dissociation of adsorbed CH₃C(O)₂CHC(CH₂)O into adsorbed CH₃C(O)₂CHC(CH)O and H on Ru(101̄1) by harmonic transition-state theory on rev-vdW-DF2 (remark: this method missed its lab check on barriers) → log10 of the forward rate constant in s⁻¹ (200 °C) 5.9, log10 of the forward rate constant in s⁻¹ (300 °C) 7.2, log10 of the forward rate constant in s⁻¹ (400 °C) 8.1, log10 of the backward rate constant in s⁻¹ (300 °C, per site at unit coverages) 6.4